| formula | symmetry | system | theory | remark | result |
|---|---|---|---|---|---|
| quartz (SiO2) | P3221 | complex formed by a H interstitial defect and a B dopant on a Si site, charge +1, spin 1/2, about C1 symmetry, nucleus: O with 1 B at 1.37 Å and 1 Si at 1.63 Å, 2.38 Å from the atom with the most spin | PBEsol on HSE06 geometries | HSE06, which gave the structure, may spread the hole too far | isotropic ¹⁷O hyperfine coupling a -4.89 MHz; axial ¹⁷O hyperfine coupling b (A∥ = a + 2b) -9.08 MHz; quadrupole coupling eQVzz/h of ¹⁷O -5.80 MHz; net spin on the atom (in its Voronoi cell) 0.056 electrons |
| the gas-phase dissociative ionization e⁻ + RuMeF3 → RuF3⁺ + CH3 + 2 e⁻ | - | - | B2GP-PLYP-D3(BJ)//ωB97X-D3(BJ) | not checked against measurements; a ground state's spin is unsure | thermochemical threshold energy at 0 K 12.64 eV |
| Ir(111), with a quarter layer of O in fcc hollows (2×2) | - | N atom (bonded to 2 C and Zr; N-C 1.45 Å, N-Zr 2.11 Å) of intact adsorbed ZrCp(NMe2)3, coverage 0.98 per nm² | r²SCAN on r²SCAN+rVV10 geometries | - | Bader charge of N (ground state) -1.26 e |
| baddeleyite-type HfO2 | - | Se dopant on an O site, O site in a shell of 4 Hf, mean radius 2.20 Å, charge states +4 and +3 with net moments of 0 μB and 1 μB respectively, the +3 state being metastable | r²SCAN + one-dimensional multiphonon theory with HSE06 coupling | it has rearranged away from the named sites; one charge is never the lowest (negative U); from an extrapolated curve; other routes probably dominate; such values missed their lab check badly, and real capture can be far faster | direct multiphonon capture cross-section at 300 K (electron capture at charge +4) 2e-15 cm² |